anatase TiO2 (I41/amd) with Zr on 3.12% of the Ti sites (9.1×10²⁰ cm⁻³) (periodic array of neutral dopants, at the undoped r2SCAN lattice, no spin-orbit coupling) was studied in TASK on r2SCAN geometries (remark: not checked against measurements), where its host-core-aligned shift of the valence band maximum (VBM) with doping equals -0.011 eV, its Bloch character retained by the valence band edge equals 99 %, its fraction of the valence band edge state on zirconium equals 0.1 %, its conduction-band shift ΔE$_{c}$ relative to the undoped crystal, aligned at the host cores equals 0.026 eV, its band-unfolding weight of the CBM state equals 97 % and its Zr contribution to the conduction band minimum equals 0.5 %.